Compound; Space group; System; Method; Remark; Result
α-quartz silicon(IV) oxide; -; boron-hydrogen pair (B_Si–H_i), charge +1, spin 1/2, about C1 symmetry, nucleus: Si with 4 O at 1.59 to 1.71 Å, 1.71 Å from the atom with the most spin; r²SCAN on HSE06 geometries; HSE06, which gave the structure, may spread the hole too far; N↑ − N↓ in the atom's Voronoi cell -0.009 electrons
glassy InGaZnO4; -; "In atom (bonded to 5 O; 2.64 Å from the defect) at an O vacancy holding two H (charge +2; as one H on metal and a hydroxyl; the missing O was bonded to 2 Ga and 1 Zn; nearest metals Ga at 2.0 Å, Zn at 2.1 Å, Ga at 2.5 Å, Ga at 3.1 Å and In at 3.4 Å)"; DFT (r2SCAN); "not checked against measurements; a learned potential made the glass; without the cell's charged background, about 0.2 eV higher per unit of positive charge; with the core hole its sign may differ"; "In 1s XPS binding energy shift (initial-state approximation) referenced to the mean of all In sites in the defect-free film 0.32 eV; ΔE_B(In 1s, initial state) with respect to the same site in the defect-free cell 0.52 eV"
O guest atoms at the symmetric (11-23)[1-100] tilt boundary of hcp Ru; -; interstitial, 3.63 solute atoms/nm²; DFT (r2SCAN); -; "min. O-Ru interatomic distance, d_min 2.04 Å; oxygen solute charge by Bader partitioning -1.01 e; extra boundary-normal displacement of the grains compared with the clean boundary (positive = expansion) 0.25 Å"
hydroxylated monoclinic ZrO2(-111), with 4.5 bridging OH per nm², after replacing 0.8 OH per nm² by F; -; cell area 1.33 nm²; r²SCAN+rVV10; -; "mean QTAIM (Bader) atomic charge in the starting surface, surface Zr subsequently bonded to 1 added F 2.67 e; Q_Bader (mean, after modification) of surface Zr bonded to 1 added F 2.71 e; pre-modification average Zr–O back-bond distance (bonds that remain unbroken) at surface Zr sites that bind 1 added F 2.177 Å; mean d(Zr–O) of intact back bonds, post-modification, surface Zr with 1 added F 2.194 Å"
amorphous HfO2 surface with an OH density of 6.7 nm⁻²; -; reaction OH* + Hacac → acac* + H2O (Hacac = acetylacetone (enol)), 1.19 nm² supercell, gas pressure 10 Pa; transition-state theory on r²SCAN+rVV10; "this method missed its lab check on sticking probabilities; one patch of a glass that a learned potential made"; "base-10 logarithm of the per-site net rate in s⁻¹ at 150 °C, assuming no competing reactions 4.4; base-10 logarithm of the per-site net rate in s⁻¹ at 250 °C, assuming no competing reactions 4.4; base-10 logarithm of the per-site net rate in s⁻¹ at 350 °C, assuming no competing reactions 4.3; base-10 logarithm of the per-site net rate in s⁻¹ at 450 °C, assuming no competing reactions 4.3"
cubic diamond (carbon); -; substitutional magnesium, charge +1, spin 3/2, about Td symmetry, nucleus: C with 4 C at 1.52 to 1.54 Å, 3.69 Å from the atom with the most spin, mean of 12 alike; hybrid DFT (HSE06); -; "¹³C hyperfine tensor eigenvalue with the smallest absolute value 1.23 MHz; principal ¹³C hyperfine coupling constant of intermediate magnitude 1.36 MHz; largest-magnitude principal value of the ¹³C hyperfine tensor 3.01 MHz; core-polarization contribution to the ¹³C isotropic hyperfine coupling constant -0.43 MHz"
clean Mo(110); -; "surface Mo atom (bonded to 10 Mo, and to C and Ga of the adsorbate; 0.1 Å above the adsorbate-free surface's top heavy atom; one of 2 alike) beside the adsorbed product of the step GaMe3 → GaMe2* + Me*, adsorbed at an areal density of 0.89/nm²"; PBEsol ΔSCF on r²SCAN+rVV10 geometries; "its lab check passed, but had no case like this; the product may have lower forms"; "Mo 3d5/2 BE (vs. E_F, one-point calibration to experiment) 227.78 eV; molybdenum 3d5/2 core-electron binding energy shift (ΔCEBE) from the same level in the substrate -0.12 eV"
gaseous CHCCHCHCHO; -; 10 Pa mixed with 100 Pa of N2; unimolecular rate theory on ωB97M(2)//PBE0-D3(BJ); "the same calculation in ωB97M-V missed its lab check on main-group rates; faster routes may be missing"; "lg(k_upper / s⁻¹) at 100 °C, one-step unimolecular decomposition, sum over channels -31.7; lg(k_upper / s⁻¹) at 200 °C, one-step unimolecular decomposition, sum over channels -21.4; lg(k_upper / s⁻¹) at 300 °C, one-step unimolecular decomposition, sum over channels -14.6; lg(k_upper / s⁻¹) at 400 °C, one-step unimolecular decomposition, sum over channels -9.9; T(k_tot,upper = 0.01 s⁻¹) for one-step unimolecular decomposition 675 °C"
bare Si0.5Ge0.5(100), with buckled dimers (p(2×2)) versus amorphous SiO2 with 4.1 OH per nm²; -; initial uptake of GeCl4 with no inhibitor, precursor at 10 Pa; transition-state theory on rev-vdW-DF2//r²SCAN+rVV10 (no better than guessing on published processes); "this method missed its lab check on sticking probabilities; first steps on ideal surfaces, not a film's selectivity; one patch of a glass that a learned potential made; the reference surface relaxed to a lower form; the slab has a lower form; this approach missed its lab check on selectivity; uptake on SiO2 may be too high"; "log10 of the uptake rate on bare SiGe over that on SiO2 (400 °C) 5.7; log10 of the uptake rate on bare SiGe over that on SiO2 (500 °C) 5.1; log10 of the uptake rate on bare SiGe over that on SiO2 (600 °C) 4.6"
dissociative ionization of gaseous OsOF2 into OsOF + F⁺ + 2 e⁻ by electron impact; -; -; r²SCAN-D4//ωB97X-D3(BJ); not checked against measurements; thermochemical reaction threshold ΔE(0 K) 22.70 eV
In-Zn-O in the amorphous phase (In:Zn at. ratio 1:3); -; "In atom (bonded to 5 O; 2.18 Å from the defect) at an O vacancy (charge +2; the missing O was bonded to 1 In and 3 Zn; nearest metals Zn at 2.1 Å, In at 2.2 Å, Zn at 2.3 Å, Zn at 2.4 Å and In at 3.4 Å)"; DFT (r2SCAN); "not checked against measurements; a learned potential made the glass; includes a lasting rearrangement of the glass; without the cell's charged background, about 0.2 eV higher per unit of positive charge; with the core hole its sign may differ"; "In 1s XPS binding energy shift (initial-state approximation) referenced to the mean of all In sites in the defect-free film 0.35 eV; ΔE_B(In 1s, initial state) with respect to the same site in the defect-free cell 0.15 eV"
aqueous-phase scission of the gallium–phosphorus bond in Ga(OH)2(H2O)-PH2 (a molecular model for GaP) by HF; -; pathway with the entering group first bound to the metal, at 1 M etchant with 2 more explicit waters; ωB97M-V/SMD//B3LYP-D4; "this method missed its lab check; in ωB97M-V/SMD it lies below a neighboring minimum, so is no barrier from that side; includes the metal's uptake of water; the metal may hold too few waters"; Gibbs free energy change from the isolated reactants to transition state 3 (gallium–phosphorus bond scission) at 25 °C -15.6 kJ/mol
TiBr4 adsorption complex on clean Co(0001); -; molecularly adsorbed at 1.19 per nm²; r²SCAN+rVV10; -; "length of the shortest adsorbate-to-surface Br-Co bond 2.55 Å; length of the shortest adsorbate-to-surface Ti-Co bond 2.12 Å; largest Δr(Br–Ti) upon adsorption 0.394 Å"
hafnium zirconate; Pc, No. 7; silicon-hydrogen pair (Si_Hf–H_i), ordered alloy, lowest-energy configuration for each charge state; DFT (r2SCAN); not checked against measurements; "lowest principal elastic dipole moment at charge +1 and E_F = E_v (positive sign: defect expands the lattice) -11.9 eV; intermediate principal value of the elastic dipole tensor (positive = expansive) for charge state +1, Fermi level at the VBM -3.9 eV; P_1 in the +1 charge state for E_F = E_v (elastic dipole principal values ordered P_1 ≥ P_2 ≥ P_3, positive for dilatation of the crystal) 9.6 eV"
dissociative electron ionisation of isolated Pd(OAc) (products: Pd⁺, OAc, 2 e⁻); -; -; ωB97M-V//ωB97X-D3(BJ); not checked against measurements; thermochemical reaction threshold ΔE(0 K) 11.09 eV
dissociative ionization of gaseous Mo(C2H4)(CO)2 by electron impact to give Mo(CO)2 + C2H4⁺ + 2 e⁻; -; -; PBE0-D3(BJ)//ωB97X-D3(BJ); "not checked against measurements; a ground state's spin is unsure"; thermochemical reaction threshold ΔE(0 K) 12.20 eV
Ta substituting for Al at the Σ3 (112)[1-10] symmetric tilt grain boundary in CsCl-type NiAl; -; 1.24 solute atoms per nm²; DFT (r2SCAN); -; "min. Ta-Ni interatomic distance, d_min 2.47 Å; min. Ta-Al interatomic distance, d_min 2.87 Å; extra boundary-normal displacement of the grains compared with the clean boundary (positive = expansion) 0.03 Å"
amorphous phase of In-Ga-Zn-O with 2:1:1 cation stoichiometry; -; "O atom (of a hydroxyl; neighbours Ga at 1.87 Å (which has 4 O), Ga at 1.94 Å (6 O); H at 1.007 Å; 1.01 Å from the defect) at interstitial H (charge +1; as a hydroxyl; nearest metals Ga at 2.3 Å, In at 2.4 Å, Ga at 2.5 Å, Ga at 2.8 Å and In at 3.0 Å)"; DFT (r2SCAN); "such values missed their lab check; a learned potential made the glass"; "¹⁷O quadrupolar coupling constant C_Q 5.95 MHz; quadrupolar asymmetry 0.39"
amorphous phase of In-Ga-Zn-O with 5:1:6 cation stoichiometry; -; O atom (of those within 4 Å) whose 1s level changes most at an O vacancy holding two H (charge 0); HSE06 ΔSCF on r²SCAN geometries; "not checked against measurements; a learned potential made the glass; some sites include a lasting rearrangement of the glass"; "ΔE_B(O 1s) relative to the O average in the defect-free film (mean of 4 sites) -0.21 eV; O 1s BE shift vs. the defect-free film's O mean (lowest of 4 sites) -0.48 eV; shift in O 1s core-electron binding energy (ΔCEBE) from the O average of the film without defects, maximum of 4 sites 0.07 eV; 1σ width of the O 1s core-level shift (CLS) distribution for 4 sites 0.25 eV"
hydroxylated α-Al2O3(0001) surface (15.3 bridging OH nm⁻²); -; reaction O-H* + CoCp2 → O-Co(C5H5)* + CpH (first ligand exchange), surface supercell of 1.37 nm²; r²SCAN+rVV10; "not checked against measurements; includes a rearrangement after desorption; its electronic state is in doubt"; product desorption energy -0.40 eV
gas-phase dissociation InMeI2 → InI2 + CH3; -; -; r²SCAN-D4//ωB97X-D3(BJ); not checked against measurements; bond dissociation energy at 0 K 2.23 eV
gas-phase reaction AlH2(N(CH3)2) → AlH2 + N(CH3)2; -; -; a collision-limit estimate on ωB97M-V//PBE0-D3(BJ) with Lindemann falloff; not checked against measurements; decadic logarithm of the maximum rate coefficient in s⁻¹ at 300 °C in 100 Pa of N2 -17.7
Co(tmeda)Cl adsorbed on Si-terminated CoSi2(111); -; tmeda: tetramethylethylenediamine; r²SCAN+rVV10//rev-vdW-DF2; "the same calculation in rev-vdW-DF2 missed its lab check; some starts fell apart, so it may be short-lived"; formation energy with Co(s), CH4(g), NH3(g), HCl(g) and H2(g) as reference species 3.70 eV
dinickel silicide; Pnma, No. 62; nickel-on-silicon antisite; r²SCAN + defect scattering theory; not checked against measurements; "Tr(Δρ_0)/(3c) (c → 0) 18.8 μΩ cm per at.%; specific residual resistivity along the a axis (dilute limit) 18.1 μΩ cm per at.%; b-axis residual resistivity per atomic percent in the dilute limit 18.3 μΩ cm per at.%; out-of-plane (c-axis) residual resistivity per at.%, dilute limit 19.9 μΩ cm per at.%"